DFT results

According to rev-vdW-DF2, H2O* + O* → 2 OH* on the Ru(10-15) surface (remark: this method missed its lab check; the barrier may be too low, as DFT didn't follow the whole path) has an activation energy relative to the separately adsorbed reactants of 0.48 eV.
According to RPBE//rev-vdW-DF2, the Ti(CH3)Cl3* + AlH3* ⟶ Ti(CH3)Cl2* + AlH3Cl* step at the Al-terminated γ-TiAl (110) slab has an activation energy relative to the separately adsorbed reactants of 1.03 eV.
According to optB88-vdW//rev-vdW-DF2, the reaction (MeCp)* + O* → cyclo[C(CH2)CHCHCHCH]* + OH* on Rh(211) (remark: the same calculation in rev-vdW-DF2 missed its lab check) has an activation energy relative to the separately adsorbed reactants of 1.09 eV.
At the RPBE//rev-vdW-DF2 level, the reaction MoHCp(CO)3* + H* → MoH(CO)3* + CpH* on Mo(110) (remark: only an estimate, as no saddle converged; further bonds break past the saddle) shows an activation energy relative to the separately adsorbed reactants of 4.03 eV.
According to rev-vdW-DF2, the reaction Ir(MeCp)(chd)* + H* → Ir(chd)* + MeCpH* on Ir(111) (MeCpH: 1-methylcyclopentadiene, chd: 1,3-cyclohexadiene) (remark: this method missed its lab check; only an estimate, as no saddle converged) has an activation energy relative to the separately adsorbed reactants of 0.98 eV.
At the RPBE//rev-vdW-DF2 level, the reaction CoH(tmeda)Cl* + H* → Co(tmeda)Cl* + H2* on Al/Co-terminated CoAl(110) (tmeda: tetramethylethylenediamine) (remark: the program warned about an electronic state) shows an activation energy relative to the separately adsorbed reactants of 1.68 eV.